formula	space group	functional	volume [Å³ per atom]
holmium(III) sulfide	Pnma	r²SCAN	21.2